DFT results

CuGe4Se3Te2 [I4mm], at 2 GPa by GGA-PBEsol → density of states N(E) averaged over approximately EF ± 0.2 eV 0.370 states/eV per atom
Ca3Cu2O5 (calcium copper oxide) [Immm], +0.5% biaxial strain in the (010) plane by r²SCAN → density of states N(E) averaged over approximately EF ± 0.2 eV 0.227 states/eV per atom, strain energy 0.323 meV atom⁻¹, average of the two in-plane principal stresses (tension taken as positive) 1.152 GPa
IrAgCu2Al4 [P3m1], -1.6% uniaxial strain along [0001] by r²SCAN → density of states N(E) averaged over approximately EF ± 0.2 eV 0.224 states/eV per atom, strain energy 3.227 meV atom⁻¹, uniaxial stress (+ tensile, − compressive) -4.120 GPa
GeSiC [Ima2], at 1.5 GPa by DFT-LDA → density of states N(E) averaged over approximately EF ± 0.2 eV 0.391 states/eV per atom